## Y<sub>3</sub>Cu<sub>4</sub>Zn<sub>2</sub> intermetallic (No. 38)
r²SCAN results
real part ε<sub>1</sub> of the complex permittivity for 633 nm light: -1.2
imaginary relative permittivity (2nk) at 633 nm: 12

## CoIr<sub>2</sub> intermetallic (No. 139)
r²SCAN results
real part ε<sub>1</sub> of the complex permittivity for 633 nm light: -23
imaginary relative permittivity (2nk) at 633 nm: 37

## Sr2GaAl7 (P-4m2)
r²SCAN results
real part ε<sub>1</sub> of the complex permittivity for 633 nm light: 5.5
imaginary relative permittivity (2nk) at 633 nm: 33

## HfNb<sub>11</sub> intermetallic (No. 65)
r²SCAN results
real part ε<sub>1</sub> of the complex permittivity for 633 nm light: -4.6
imaginary relative permittivity (2nk) at 633 nm: 15

## Sc2HfGaC (P4/mmm)
r²SCAN results
real part ε<sub>1</sub> of the complex permittivity for 633 nm light: 17
imaginary relative permittivity (2nk) at 633 nm: 19

## La<sub>2</sub>Zn<sub>5</sub>Al intermetallic (No. 63)
r²SCAN results
real part ε<sub>1</sub> of the complex permittivity for 633 nm light: -2.3
imaginary relative permittivity (2nk) at 633 nm: 20

## silver gold antimonide (Ag<sub>2</sub>AuSb) (No. 123)
r²SCAN results
real part ε<sub>1</sub> of the complex permittivity for 633 nm light: -12
imaginary relative permittivity (2nk) at 633 nm: 21

## MgCu<sub>5</sub>Al<sub>7</sub> intermetallic (No. 44)
r²SCAN results
real part ε<sub>1</sub> of the complex permittivity for 633 nm light: -6.7
imaginary relative permittivity (2nk) at 633 nm: 37

## NbVCrRu intermetallic (No. 99)
r²SCAN results
real part ε<sub>1</sub> of the complex permittivity for 633 nm light: 7.7
imaginary relative permittivity (2nk) at 633 nm: 39

## Sr<sub>2</sub>Ru<sub>2</sub>Ga<sub>3</sub> intermetallic (No. 12)
r²SCAN results
real part ε<sub>1</sub> of the complex permittivity for 633 nm light: -4.2
imaginary relative permittivity (2nk) at 633 nm: 14

## Y<sub>5</sub>SbSe<sub>5</sub> (No. 12)
r2SCAN+rVV10 results
real part ε<sub>1</sub> of the complex permittivity for 633 nm light: 4.0
imaginary relative permittivity (2nk) at 633 nm: 0.96

## Mg<sub>4</sub>AuIn<sub>2</sub> intermetallic (No. 139)
r²SCAN results
real part ε<sub>1</sub> of the complex permittivity for 633 nm light: -24
imaginary relative permittivity (2nk) at 633 nm: 18

## La<sub>5</sub>Ga<sub>4</sub>Al intermetallic (No. 123)
r²SCAN results
real part ε<sub>1</sub> of the complex permittivity for 633 nm light: -2.9
imaginary relative permittivity (2nk) at 633 nm: 22

## Mn<sub>2</sub>Co<sub>2</sub>Ni<sub>2</sub>InAl (No. 115)
r²SCAN results
real part ε<sub>1</sub> of the complex permittivity for 633 nm light: 1.8
imaginary relative permittivity (2nk) at 633 nm: 24

## platinum indium oxide (Pt<sub>3</sub>InO<sub>6</sub>) (No. 65)
r²SCAN results
real part ε<sub>1</sub> of the complex permittivity for 633 nm light: 10
imaginary relative permittivity (2nk) at 633 nm: 4.8

## CuGePSe (No. 160)
r²SCAN results
real part ε<sub>1</sub> of the complex permittivity for 633 nm light: 9.8
imaginary relative permittivity (2nk) at 633 nm: 4.8